DFT-r2SCAN gives Si_Ge–V_Ge in argutite (GeO2) (C1 geometry, q = -2) a mean separation of the defect's silicon atom from 6 neighbouring oxygen atoms of 1.791 Å and a total spin magnetic moment of 2 μB.